Simulation summary

We ran transition-state theory on optB88-vdW//r2SCAN+rVV10 on HfCl4 adsorbed on a full inhibitor layer of pyridine (bound by pyridine → C5H4N* + ½ H2; 4.7 per nm²), less one molecule per cell, on clean Cu(111) (A = 1.48 nm², P = 10 Pa) (remark: not checked against measurements; it binds more strongly between the inhibitors; rates may be too high at low temperature; with estimated vibrations) and found that its log10(equilibrium coverage) of the molecularly adsorbed species at 250 °C, as a fraction of sites and with reactions neglected is -5.3.
We ran r2SCAN+rVV10 on (2,4-dimethylpentadienyl)(ethylcyclopentadienyl)ruthenium adsorbed on distorted cubic TaN(100), bare (supercell area of 1.54 nm²) (remark: crowded by its periodic images; its electronic state is in doubt; the adsorbed molecule has a nearly broken bond; the ideal slab's distortion is peculiar to this cell) and found that its supercell dipole moment change due to adsorption, positive when the positive end points to the vacuum is 0.15 e Å, its work-function shift on adsorption is -0.15 eV, its ZPE correction to the adsorption energy is -0.15 eV and its ΔS_ads (harmonic, 250 °C, 1 bar) is -234 J/(mol K).
We ran optB88-vdW//r2SCAN+rVV10 on the reaction [C8H17O3P]H* + Ru(EtCp)2 → [C8H17O3P]Ru(EtCp)* + EtCpH (Ru(EtCp)2 = bis(ethylcyclopentadienyl)ruthenium) at a full inhibitor layer of octylphosphonic acid (bound by OctPO3H2 + OH* → PC8H18O3* + H2O; 4.1 per nm²), less one molecule per cell, on amorphous SiO2 with 4.1 OH/nm² (supercell area of 1.45 nm²) (remark: not checked against measurements; a higher saddle may lie on the way; from a constrained structure, not a true saddle; one patch of a glass that a learned potential made; the reference layer relaxed to a lower form; the slab has a lower form) and found that its ΔE_TS (vs. separated reactants) is 2.00 eV and its activation barrier from the adsorbed state is 3.01 eV.
When the reaction N-H* + Ru(EtCp)2 → N-Ru(EtCp)* + EtCpH (Ru(EtCp)2 = bis(ethylcyclopentadienyl)ruthenium) on monoclinic HfO2(001) (aminated, bridging NH2: 3.8 nm⁻², bridging OH: 3.8 nm⁻²) (supercell area of 1.06 nm²) is calculated with HSE06-D3(BJ)//r2SCAN+rVV10 (remark: r2SCAN+rVV10 missed its lab check on barriers; the slab has a lower form), the ΔE_TS (vs. separated reactants) is 1.42 eV.
We ran optB88-vdW//r2SCAN+rVV10 on H2O adsorbed on a full inhibitor layer of butylphosphonic acid (bound by BuPO3H2 → PC4H10O3* + ½ H2; 5.6 per nm²) on clean TiN (100) facet (supercell area of 1.78 nm²) (remark: r2SCAN+rVV10 missed its lab check on layers' densities and losses; its electronic state is in doubt) and found that its molecular adsorption energy, E(surface + molecule) − E(surface) − E(molecule) is -0.16 eV.
When the reaction Cl* + Hf(NEtMe)4 → NEtMe* + HfCl(NEtMe)3 (Hf(NEtMe)4 = tetrakis(ethylmethylamido)hafnium) on Si(100)-2×1:Cl, with a single Cl on every dimer atom (supercell area of 1.18 nm²) is calculated with HSE06-D3(BJ)//r2SCAN+rVV10 (remark: r2SCAN+rVV10 missed its lab check on barriers; a lower path may exist; an electron probably moves on adsorption; crowded by its periodic images), the activation barrier from the adsorbed state is 1.43 eV.
When the reaction Hf(NMe2)4 → C8H23HfN4* + H* (by C-H scission; Hf(NMe2)4 = tetrakis(dimethylamido)hafnium) on clean Ir(111) (A = 1.02 nm², P = 10 Pa) is calculated with transition-state theory on optB88-vdW//r2SCAN+rVV10 (remark: r2SCAN+rVV10 missed its lab check on sticking probabilities; crowded by its periodic images), the Arrhenius activation energy of the reaction from the adsorbed state at 250 °C is 0.91 eV, the log10(k/s⁻¹) from the adsorbed state at 250 °C is 3.9, the log10(k_rev/s⁻¹) at 250 °C is 3.1 and the log10 of the reaction probability per impingement at T = 250 °C is 0.0.
We ran transition-state theory on optB88-vdW//r2SCAN+rVV10 on dichlorobis(cyclopentadienyl)hafnium adsorbed on clean Co(0001) (A = 0.84 nm², P = 10 Pa) (remark: not checked against measurements; crowded by its periodic images; the adsorbed molecule has a nearly broken bond) and found that its log10(equilibrium coverage) of the molecularly adsorbed species at 250 °C, as a fraction of sites and with reactions neglected is 0.0.
When the reaction [C4H12NSi]* + Ru(tmm)(CO)3 → [C4H12NSi]Ru(tmm)(CO)2* + CO (Ru(tmm)(CO)3 = tricarbonyl(trimethylenemethane)ruthenium) at a full inhibitor layer of bis(dimethylamino)dimethylsilane (bound by SiMe2(NMe2)2 + H* → SiC4H12N* + C2H7N; 2.0 per nm²) on amorphous MoO3 with 4.1 OH/nm² (model of the native oxide on Mo) (A = 1.46 nm², P = 10 Pa) is calculated with transition-state theory on optB88-vdW//r2SCAN+rVV10 (remark: not checked against measurements; one patch of a glass that a learned potential made; with estimated vibrations), the log10 k_des (k_des in s⁻¹) for the gaseous product at 250 °C is 12.8.
When the reaction Ru(tmm)(CO)3 → Ru(tmm)(CO)2* + CO (Ru(tmm)(CO)3 = tricarbonyl(trimethylenemethane)ruthenium) at a full inhibitor layer of butanethiol (bound by BuSH + OH* → C4H9S* + H2O; 5.7 per nm²), less one molecule per cell, on wurtzite CoO(0001) with 5.7 bridging OH per nm² (a model of native cobalt oxide) (supercell area of 1.40 nm²) is calculated with r2SCAN+rVV10 (remark: not checked against measurements; other bonds change too), the reaction energy before product desorption, relative to the separated reactants is 1.46 eV and the energy of the separated products relative to the separated reactants is 1.64 eV.
We ran optB88-vdW//r2SCAN+rVV10 on the reaction [C4H11O3Si]H* + MoCl5 → [C4H11O3Si]MoCl4* + HCl at a full inhibitor layer of butyltrihydroxysilane (bound by Si(nBu)(OH)3 → SiC4H11O3* + ½ H2; 5.2 per nm²) on clean Mo(110) (supercell area of 1.54 nm²) (remark: not checked against measurements; an unconfirmed saddle; the reference layer relaxed to a lower form) and found that its ΔE_TS (vs. separated reactants) is -0.09 eV.
We ran r2SCAN+rVV10 on MoO2Cl2 adsorbed on a full inhibitor layer of (dimethylamino)trimethylsilane (bound by SiMe3(NMe2) → SiC5H14N* + ½ H2; 2.2 per nm²), less one molecule per cell, on clean Ru(10-10) (supercell area of 0.92 nm²) (remark: not checked against measurements; r2SCAN+rVV10's magnetism here may be an artefact) and found that its molecular adsorption energy, E(surface + molecule) − E(surface) − E(molecule) is -4.07 eV.
We ran rev-vdW-DF2//r2SCAN+rVV10 on the reaction O-[C8H11O2Si]* + MoCl5 → O-MoCl4* + [C8H11O2Si]Cl at a full inhibitor layer of trimethoxy(phenyl)silane (bound by SiPh(OMe)3 + H* → SiC8H11O2* + CH4O; 1.8 per nm²), less one molecule per cell, on amorphous Al2O3 with 7.2 OH/nm² (supercell area of 1.11 nm²) (remark: not checked against measurements; an unconfirmed saddle; one patch of a glass that a learned potential made; the slab has a lower form) and found that its ΔE_TS (vs. separated reactants) is -0.23 eV and its activation barrier from the adsorbed state is 1.22 eV.
We ran transition-state theory on r2SCAN+rVV10 on the reaction [C4H10O3P]* + Ru(tmm)(CO)3 → [C4H10O3P]Ru(tmm)(CO)2* + CO (Ru(tmm)(CO)3 = tricarbonyl(trimethylenemethane)ruthenium) at a full inhibitor layer of butylphosphonic acid (bound by BuPO3H2 → PC4H10O3* + ½ H2; 4.8 per nm²) on clean Pt(111) (A = 1.67 nm², P = 10 Pa) (remark: not checked against measurements; an unconfirmed saddle; with estimated vibrations) and found that its log10(r_net / s⁻¹) per site at 150 °C, competing reactions neglected is -17.6, its log10(r_net / s⁻¹) per site at 250 °C, competing reactions neglected is -14.6 and its log10(r_net / s⁻¹) per site at 350 °C, competing reactions neglected is -12.6.
When tricarbonyl(2,3-dimethylbutadiene)ruthenium adsorbed on β-Si3N4(0001) with 6.0 Si-H and 6.0 NH per nm² (1.50 nm² cell) is calculated with transition-state theory on ωB97M-V//r2SCAN+rVV10 (remark: not checked against measurements), the log10 k_des (k_des in s⁻¹) for desorption of the intact molecule at 150 °C is 10.9 and the log10 k_des (k_des in s⁻¹) for desorption of the intact molecule at 250 °C is 12.3.
When the reaction Hf(NMe2)4 → Hf(NMe2)3* + NMe2* (Hf(NMe2)4 = tetrakis(dimethylamido)hafnium) at a full inhibitor layer of (tert-butyl)(dimethylamino)dimethylsilane (bound by SiMe2(tBu)(NMe2) → SiC8H20N* + ½ H2; 2.0 per nm²) on clean W(110) (A = 1.48 nm², P = 10 Pa) is calculated with transition-state theory on rev-vdW-DF2//r2SCAN+rVV10 (remark: not checked against measurements; a higher saddle may lie on the way; the inhibitors move aside, over an unknown barrier; the product can fall back, so it assumes a further step that takes 1 s; with estimated vibrations), the log10(r_net / s⁻¹) per site at 150 °C, competing reactions neglected is -40.5, the log10(r_net / s⁻¹) per site at 250 °C, competing reactions neglected is -36.1 and the log10(r_net / s⁻¹) per site at 350 °C, competing reactions neglected is -33.5.